Simulation summary

reaction Ir(C2H4)2(Cp)* → Ir(C2H4)2* + (Cp)* on Ir(100) | rev-vdW-DF2 (remark: this method puts whole depositions too far uphill; a bond is so stretched that an adsorbate may be little more than its pieces) | reaction energy (each species adsorbed separately): -4.13 eV
atomic nickel adsorbed on a freestanding buckled honeycomb monolayer of antimony | rev-vdW-DF2 (remark: not checked against measurements) | binding energy of the free neutral atom to the sheet (positive if bound): 4.09 eV
wurtzite GaN (P63mc), Mg on Ga's site next to Mn on Ga's site, charge -1, spin 2, about Cs symmetry, nucleus: Ga with 4 N at 1.95 to 1.96 Å, 3.17 Å from the atom with the most spin, mean of 2 alike | PBEsol on HSE06 geometries | quadrupole coupling eQVzz/h of ⁶⁹Ga: 2.71 MHz | net spin on the atom (in its Voronoi cell): 0.006 electrons
alpha-SnO, defect pair of N substituting for O and H in an interstitial position, charge 0, atom: Sn with 1 N at 2.18 Å and 3 O at 2.18 to 2.28 Å, 2.2 Å from the defect | PBEsol ΔSCF on r2SCAN geometries (remark: such values missed their lab check, which had only other elements) | core-level Sn 3d binding-energy shift (relative to the perfect crystal): -0.24 eV
SiCl3I adsorbed on CoSi2(110) exposing both Co and Si atoms | detailed balance with unit sticking on optB88-vdW//rev-vdW-DF2 (remark: the same calculation in rev-vdW-DF2 missed its lab check on binding energies) | log10 of the desorption rate constant in s⁻¹ (200 °C): 9.0 | log10 of the desorption rate constant in s⁻¹ (300 °C): 10.2 | log10 of the desorption rate constant in s⁻¹ (400 °C): 11.1
Si-rich hydrogenated amorphous silicon nitride (a-SiN:H, 13 at.% H, Si52N56H16 supercell), reaction Si-N + HBr → Si-Br + H-N of one molecule with one Si-N bond, for one typical Si–N bond of length 1.75 Å, Si bound to 1 H and 3 N, departing N bound to 3 Si, Si–N–Si angles of 108° and 133° to this bond | r2SCAN on r2SCAN+rVV10 geometries (remark: the same calculation in r2SCAN+rVV10 missed its lab check on reaction energies; the glass is a bond-switching model) | reaction energy (from the free gas and the empty glass, negative if favourable): 0.85 eV
a-SiO2 (4.1 OH/nm²), etch step (*O)SiF3 + HCl(g) + NH3(g) → *OH + NH3(g) + SiClF3(g) (HCl breaking the last Si-O back bond, with NH3 as the proton's relay; once the site has reacted with 2 HF), surface Si with pre-reaction bonds to F of 1.56, 1.57 and 1.57 Å and to O of 1.60 Å, of which the 1.60 Å one breaks, lateral cell area 1.45 nm² | HSE06-D3(BJ)//r2SCAN+rVV10 (remark: r2SCAN+rVV10 missed its lab check on barriers; a barrierless path may exist; a higher saddle may lie on the way; one patch of a glass that a learned potential made; one site of one small amorphous model; the product is barely a minimum; the saddle covers only a later part of the step; the saddle covers only part of the step; the surface is metastable, as it has a lower form) | reverse barrier (from the adsorbed products): 0.00 eV
clean α-Al2O3(1-102), Cl atom (bonded to Al of the surface; accepting an H bond from O) of reacted HCl (split into Cl (on Al) and H (on O)), at a coverage of 0.82/nm² | r2SCAN on r2SCAN+rVV10 geometries (remark: other products may be lower) | Bader charge of Cl (ground state): -0.81 e | Bader charge of Cl (with the core hole, counting its charge): 0.02 e | adsorbate's gain of Bader electrons with the core hole (which overstates the charge transfer): 0.17
the reaction SiH3N(CH3)2* → SiH2N(CH3)2* + H* on Ni/Si-terminated NiSi(111) precovered with 1.9 Me-amd per nm², 1.54 nm² cell, Me-amd: N,N'-dimethylacetamidinate | optB88-vdW//rev-vdW-DF2 (remark: the same calculation in rev-vdW-DF2 missed its lab check on clean surfaces' barriers; the layer rearranges into a higher form than its reference, and a lower one may exist; the search may have missed a lower arrangement of the layer; it binds differently on the clean surface; the clean surface's cell may differ in width; the clean surface's value is doubtful) | energy of the transition state less that on the clean surface, both relative to the gas: 0.56 eV
bare wurtzite ZnO(10-10), ordered monolayer of the phosphonic acid C6H6F9O3P (R-PO(OH)2 → RPO3H* + H*, R = 1H,1H,2H,2H-perfluorohexyl, H* on a surface anion), 2.39 molecules per nm², 2 per cell | rev-vdW-DF2 (remark: not checked against measurements) | reaction energy per molecule (from the uncoated surface and the gas, negative if favourable): -3.69 eV | reaction energy per area (from the uncoated surface and the gas, negative if favourable): -8.8 eV/nm²
chlorine-passivated Si0.5Ge0.5(100)-2×1 surface with a single Cl bonded to every dimer atom, etch step (*Si)2SiCl2 + HCl(g) → (*Si)SiCl3 + *SiH (HCl breaking the Si-Si back bond; once the site has reacted with 1 Cl2), attack on the 2.33 Å bond of Si, initial distances to Cl, Cl, Si and Si of 2.04, 2.06, 2.33 and 2.33 Å respectively, 1.22 nm² slab cell | r2SCAN+rVV10 (remark: includes the strain of a crowded layer; one random arrangement of the alloy) | length of the new Si-Cl bond in the product: 2.04 Å | length of the new Si-H bond in the product: 1.48 Å
outdiffusion of phosphorus at the Al3Ti(110) surface with Al termination, 1.4 P atoms/nm², from the lowest-energy site at a depth of 2.15–5 Å to the lowest-energy site within 2.15 Å below the surface | rev-vdW-DF2 (remark: not checked against measurements; metastable, as a structure with a displaced host atom lies over 1 eV lower; the saddle leads to a state with a displaced host atom; not the effective barrier, as the route passes a lower minimum that would trap the atom) | energy of the saddle point relative to the starting site (without zero-point energy): 0.31 eV
amorphous Si3N4 with 4.3 F and 4.3 NH per nm², etch step (*N)2(*NH)SiF + HCl(g) → (*N)(*NH)SiClF + *NH (HCl breaking the Si-N back bond (to *N)), at the Si that starts bonded to F at 1.59, N at 1.69, N at 1.80 and N at 1.84 Å, whose 1.80 Å bond breaks, 1.16 nm² cell | transition-state theory on rev-vdW-DF2//r2SCAN+rVV10 (remark: r2SCAN+rVV10 missed its lab check on barriers; its edge-sharing tetrahedra may be unusually reactive; one patch of a glass that a learned potential made; one site of one small amorphous model; the surface is metastable, as it has a lower form) | log10 of the rate of crossing the barrier in s⁻¹ (from the gas at 1 Torr, per free site, 25 °C): -12.1 | log10 of the rate of crossing the barrier in s⁻¹ (from the gas at 1 Torr, per free site, 250 °C): -6.2 | log10 of the rate of crossing the barrier in s⁻¹ (from the gas at 1 Torr, per free site, 600 °C): -2.9 | log10 of the rate constant of crossing the barrier in s⁻¹ (from the adsorbed state, 25 °C): -8.4 | log10 of the rate constant of crossing the barrier in s⁻¹ (from the adsorbed state, 250 °C): 0.1 | log10 of the rate constant of crossing the barrier in s⁻¹ (from the adsorbed state, 600 °C): 4.6
clean tungsten-terminated WC(0001) surface, etch step CH3Cl(g) → CH3 (on 3 W) + Cl (on 3 W) (CH3Cl breaking its C-Cl bond), 0.88 nm² surface cell | rev-vdW-DF2//r2SCAN+rVV10 (remark: not checked against measurements) | activation barrier (from the adsorbed state): 0.22 eV | transition-state energy (relative to the separated reactants): -0.44 eV | reverse barrier: 3.26 eV
clean Co(0001) surface, Br atom (in BrSi; bonded to Si) of reacted SiBr4 (split into BrSi (on Co) and 3 × Br (on Co)), at a coverage of 1.19/nm² | PBEsol ΔSCF on r2SCAN+rVV10 geometries (remark: not checked against measurements; other products may be lower) | core-level Br 3d5/2 binding-energy shift (relative to Br bonded to Si in gaseous SiBr4, after adding the adsorbate-free surface's work function): -2.06 eV
pristine (-111) facet of m-ZrO2, F atom (in C5HF6O2; bonded to C; one of 6 alike) of reacted hexafluoroacetylacetone (enol) (split into C5HF6O2 (on Zr) and H (on O)), at a coverage of 0.75/nm² | HSE06 ΔSCF on r2SCAN+rVV10 geometries (remark: not checked against measurements; other products may be lower) | core-level F 1s binding-energy shift (relative to F bonded to C in gaseous Hhfac, a mean over 6 such atoms): -1.21 eV
Si(100)-(2×1) with two Br atoms per dimer, one at each end, C atom (in CH3; bonded to 3 H, and to Si of the surface) of reacted AlMe3 (split into C2H6AlBr (with Br from the slab, with no bond to the surface) and CH3 (on Si)), at a coverage of 0.85/nm² | r2SCAN+rVV10 (remark: other products may be lower) | bond length C-H: 1.09 Å | bond length C-Si (to the surface): 1.88 Å | height above the adsorbate-free surface's top heavy atom: -0.2 Å
amorphous In-Ga oxide (In:Ga = 1:1), O atom (bonded to 3 In and 1 Ga; 3.59 Å from the defect) at an O vacancy (charge 0; the missing O was bonded to 2 In and 2 Ga; nearest metals In at 2.0 Å, Ga at 2.0 Å, Ga at 2.4 Å, In at 2.9 Å and In at 3.4 Å) | DFT (r2SCAN) (remark: not checked against measurements; a learned potential made the glass; with the core hole its sign may differ) | initial-state O 1s binding-energy shift (relative to its element's mean in the defect-free film): 0.28 eV | initial-state O 1s binding-energy shift (relative to the same atom without the defect): 0.09 eV
bare TiN(100), C atom (in C4H12NSi; bonded to 3 H and C; one of 2 alike) of the adsorbed product of the step SiH2(NEt2)2 → SiH2(NEt2)* + NEt2*, coverage 0.86 per nm² | r2SCAN ΔSCF on r2SCAN+rVV10 geometries (remark: not checked against measurements; the program warned about the relaxation's electronic state; the product may have lower forms; the hole is probably overscreened in this small cell) | core-level C 1s binding-energy shift (relative to C bonded to 3 H and C in gaseous SiH2(NEt2)2, after adding the adsorbate-free surface's work function): -1.23 eV | final-state (screening) part of the C 1s shift (relative to C bonded to 3 H and C in gaseous SiH2(NEt2)2, after adding the adsorbate-free surface's work function): -1.81 eV
Hf0.25Zr0.75O2:Ga (Pca2₁, 12.5% cation-site substitution, 3.12% of O sites vacant for charge balance), zero pressure, single Zr21Hf7Ga4O62 SQS realization, uniform (no nucleation or domain walls) switching via Pbcm with through-plane O displacement past the cations | r2SCAN+rVV10 (remark: this method missed its lab check; the polar phase is strongly distorted; includes an atom's hop to another site; real films switch at far lower fields) | intrinsic coercive field from the path's steepest slope (forward): 16.8 MV/cm | intrinsic coercive field from the path's steepest slope (backward): 13.3 MV/cm
monolayer MoS2, with one top S in 16 missing, reaction TiCl4 → TiCl3* + Cl* (dissociative adsorption), 1.40 nm² surface cell | HSE06-D3(BJ)//r2SCAN+rVV10 (remark: not checked against measurements) | adsorption energy before reaction (negative if bound): -0.79 eV | reaction energy (from the separated reactants to the product, at the best site found): -0.81 eV
amorphous In-Ga-Zn oxide (In:Ga:Zn = 2:1:2), In atom (with a share of the trapped electrons; neighbours O at 2.03, 2.16 and 2.19 Å; nearest metal Zn at 2.69 Å; 1.64 Å from the defect) at an O vacancy with one H 3.5 Å away (charge -1; as H on metal; the missing O was bonded to 2 In and 1 Zn; the metals nearest to the vacant site are In at 1.6 Å, Zn at 1.7 Å, Zn at 1.8 Å, In at 3.6 Å and Zn at 4.0 Å) | r2SCAN ΔSCF (remark: not checked against measurements; a learned potential made the glass; metals trap two of the electrons, and in HSE06 such forms are almost never as stable as charge +1; without the cell's charged background, about 0.2 eV higher per unit of positive charge) | core-level In 3d binding-energy shift (relative to its element's mean in the defect-free film): 0.08 eV
TaAs (I4_1md), unsupported (001) film with a thickness of 4.1 nm, made, Ta-terminated upper face, dissimilar lower face, 28 atomic layers | PBEsol on rescaled r2SCAN geometries (remark: the relaxation wasn't fully converged) | largest atomic magnetic moment: 0.51 μB | lowest atomic magnetic moment (negative if opposed to the largest): 0.00 μB | net sum of the atomic magnetic moments (per 28-atom cell): 0.54 μB
MoBr4 adsorbed on Si-terminated tetragonal MoSi2(112) precovered with 8.1 Cl per nm², 1.24 nm² cell | optB88-vdW//rev-vdW-DF2 (remark: the layer has a lower arrangement that the search missed; may include a further rebuilding of the surface; a rough estimate, and no saddle) | energy to press the molecule through the layer, relative to the gas: 0.40 eV
reactant complex of the gas-phase oxidative addition Rh(acac) + SiHCl3 → RhH(SiCl3)(acac), triplet; acac: acetylacetonate | r2SCAN-D4//ωB97X-D3(BJ) (remark: not checked against measurements; a ground state's spin is unsure) | enthalpy at 298 K relative to the separated reactants: -117.0 kJ/mol
wurtzite GaN with Be on 12.5% of the cation sites and Ge on 12.5% of the cation sites, stress-free, one quasi-random Ga36Be6Ge6N48 cell | DFT (r2SCAN) (remark: not checked against measurements) | electromechanical coupling kt²: 0.8 %
near-interface indium dangling bond (backed by two phosphorus atoms and one oxygen atom) in a stack of Al2O3 on indium-terminated InP(001), 0.4 Å into the InP from interface 2, the lower cation-terminated (001) face of InP against Al2O3, total charge 0, reaction: In• + NH3 → In-NH2 + H | RPBE (remark: one path at one site in one model; the released atom ends up bonded, not free; not checked against measurements) | reverse barrier: 0.75 eV
gas-phase ligand exchange Cu(P(CH3)3)(acac) + BH3 → CuH(P(CH3)3) + BH2OC(CH3)(CHC(CH3)(O)), acac: acetylacetonate | ωB97M-V//ωB97X-D3(BJ) (remark: not checked against measurements) | reaction enthalpy at 298 K: -56.9 kJ/mol | Gibbs energy of reaction at 100 °C and 1 bar: -56.8 kJ/mol | Gibbs energy of reaction at 200 °C and 1 bar: -57.7 kJ/mol | Gibbs energy of reaction at 300 °C and 1 bar: -58.6 kJ/mol | Gibbs energy of reaction at 400 °C and 1 bar: -59.7 kJ/mol
hafnon (HfSiO4), Ba substituting for Si, optimal growth conditions for doping, Ba at -5.95 eV and Si at -7.1 eV on a chemical-potential scale where the pure elements are 0 | r2SCAN with HSE06 band edges (remark: not converged with the cell's size; an unsure finite-size correction; not checked against measurements) | formation energy with Fermi level at valence band top (charge +4): 6.33 eV
amorphous indium gallium zinc oxide with an atomic ratio of In:Ga:Zn = 1:3:2, Ga atom (bonded to 4 O; to 5 O without the defect; 2.25 Å from the defect) at an O vacancy (charge 0; the missing O was bonded to 1 In, 2 Ga and 1 Zn; nearest metals In at 1.6 Å, Ga at 2.0 Å, Zn at 2.1 Å, Ga at 2.2 Å and Zn at 3.6 Å) | DFT (r2SCAN) (remark: not checked against measurements; a learned potential made the glass; with the core hole its sign may differ) | initial-state Ga 1s binding-energy shift (relative to its element's mean in the defect-free film): 0.25 eV | initial-state Ga 1s binding-energy shift (relative to the same atom without the defect): 0.18 eV
solid Y(C12H24N3)3 (C12H24N3 has SMILES CC(C)N=C([N-]C(C)C)N1CCCCC1), molecular solid, space group: P-1, formula units per primitive cell: 2, packing: hypothetical, from the Ce analog | r2SCAN+rVV10//rev-vdW-DF2 (remark: the same calculation in rev-vdW-DF2 missed its lab check on differences between like compounds) | static sublimation energy (no vibrations): 190.2 kJ/mol | sublimation enthalpy at 298 K (estimated as the static energy minus 2RT): 185.3 kJ/mol
the first intermediate in the aqueous cleavage of the Si-Si bond of Si(SiH3)3-SiH3 (a cluster model of silicon) by NH2O⁻, 3 further explicit waters, etchant at 1 mol/L, associative path; at this point: adduct | ωB97M-V/SMD//B3LYP-D4 | Si-Si Wiberg bond order (bond to the leaving group): 0.95 | intrinsic atomic orbital charge on the central Si: 0.17 e | intrinsic atomic orbital charge on the leaving Si: 0.35 e | Si-O Wiberg bond order (new bond): 0.33